Crystal & Symmetry & Functional & Largest lasting moment of a d shell in the paramagnet [μB] & Largest instantaneous moment of a d shell [μB] \\
\hline
PdPtCo2Ge2 & P4mm & PBEsol+DMFT & 0.469 & 1.448 \\